Simulation summary

[SevenNet-l3i5 (machine-learned potential)] MoTe2 [P21/m], Se substituting for Te (site 3 of 4), 1 in 16 (remark: doubtful: it includes the strain energy of another functional's geometry): energy of substitution = -0.6 eV
[PET-MAD-S 1.6 (machine-learned potential)] Ir3Y5 [#130], Sc dopant on an Y site (10-fold site), 1/20 substitution: energy of substitution = -0.3 eV
[DFT-PBE] La5Pb3Cl [P63/mcm], Si substituting for Pb, 1 in 12 (remark: doubtful: it includes the strain energy of another functional's geometry): energy of substitution = 0.2 eV
[PBE+D3] GeN2OSi [#9], Br dopant on an O site, 1/6 substitution (remark: doubtful: it includes the strain energy of another functional's geometry): energy of substitution = 4.8 eV
[DFT (LDA)] PtRu2 [#155], Cu dopant on a Ru site (next to 6 Pt and 6 Ru), 1/16 substitution (remark: doubtful: it includes the strain energy of another functional's geometry): energy of substitution = 0.5 eV
[DFT-PBE] Pd2Si [P31m], Ge substituting for Si (site 2 of 2), 1 in 9: energy of substitution = 0.7 eV
[DFT-PBEsol] Al2CNZr4 [#164], P dopant on a C site, 1/4 substitution: energy of substitution = 0.2 eV
[r²SCAN+D3(BJ)] GaP [R-3m], In substituting for Ga, 1 in 26: energy of substitution = 0.5 eV
[PBE+D3(BJ)] Bi3SeTe2 [#156], Cl dopant on a Se site (site 1 of 2), 1/6 substitution (remark: doubtful): energy of substitution = -0.1 eV
[PET-OMat-S (machine-learned potential)] In3AlP4 [R3m], Fe substituting for Al, 1 in 4: energy of substitution = 2.1 eV
[DFT-PBE] C3Nb4Ta2 [#8], Sn dopant on a Ta site (site 2 of 2), 1/6 substitution (remark: doubtful: it includes the strain energy of another functional's geometry): energy of substitution = 3.0 eV
[SCAN] Sn2GeSeTe2 [P3m1], Bi substituting for Te (6-fold site), 1 in 8 (remark: doubtful: it includes the strain energy of another functional's geometry): energy of substitution = 0.8 eV
[r²SCAN+D3(BJ)] PtSSe3Sn [#156], Br dopant on a S site, 1/4 substitution: energy of substitution = 0.1 eV
[DFT-r2SCAN] GeSi9 [R3m], P substituting for Si (site 9 of 9), 1 in 36 (remark: doubtful: it includes the strain energy of another functional's geometry): energy of substitution = 0.3 eV
[DFT (LDA)] CoPt2NiSi4 [Pm], Cu substituting for Ni, 1 in 4 (remark: doubtful: it includes the strain energy of another functional's geometry): energy of substitution = 1.4 eV
[DFT-r2SCAN] MgO3Zn2 [#156], In dopant on a Mg site (site 1 of 2), 1/6 substitution (remark: doubtful: it includes the strain energy of another functional's geometry): energy of substitution = 3.8 eV